Calculations on the reaction C6H5* + H2O → C6H6 + OH* at a full inhibitor layer of C6H6 (bound by C6H6 → C6H5* + ½ H2; 2.7 per nm²) on bare W(110) slab (1.48 nm² cell, gas at 10 Pa) with transition-state theory on optB88-vdW//r²SCAN+rVV10 (remark: r2SCAN+rVV10 missed its lab check on layers' densities and losses) yield a log10 of the reverse rate constant in s⁻¹ (250 °C) of 7.8, a Arrhenius activation energy of desorption of the gaseous product (250 °C) of 0.85 eV, a log10 of the rate constant of desorption of the gaseous product in s⁻¹ (250 °C) of 9.5 and a log10 of the reaction probability per collision (250 °C) of -2.6.
With transition-state theory on r²SCAN+rVV10, we obtain for the reaction O-H* + MoO2Cl2 → O-MoO2Cl* + HCl at a full inhibitor layer of 3-hexyne (bound by hexyne + H* → C6H11*; 2.5 per nm²), less one molecule per cell, on a-HfO2 with an OH site density of 6.7 sites/nm² (1.19 nm² cell, gas at 10 Pa) (remark: not checked against measurements; from a constrained structure, not a true saddle; one patch of a glass that a learned potential made; with estimated vibrations) a log10 of the reverse rate constant in s⁻¹ (400 °C) of 11.9 and a log10 of the reaction probability per collision (400 °C) of 0.0.
With transition-state theory on r²SCAN+rVV10, we obtain for the reaction C6H5S* + H2O → PhSH + OH* at a full inhibitor layer of benzenethiol (bound by PhSH → C6H5S* + ½ H2; 5.4 per nm²) on bare Cu(111) slab (1.48 nm² cell, gas at 10 Pa) (remark: this method missed its lab check on layers' densities and losses) a log10 of the reverse rate constant in s⁻¹ (250 °C) of 11.7 and a log10 of the reaction probability per collision (250 °C) of -9.2.
Calculations on the reaction F* + MoO2Cl2 → MoO2FCl2* (bound by one of its O in the place of that F) on TiN(111) capped with a complete F layer in place of the next N layer (0.93 nm² cell, gas at 10 Pa) with transition-state theory on optB88-vdW//r²SCAN+rVV10 (remark: r2SCAN+rVV10 missed its lab check on sticking probabilities; a higher saddle may lie on the way; other bonds change too; the saddle may be that of another motion) yield a log10 of the reverse rate constant in s⁻¹ (250 °C) of 3.6.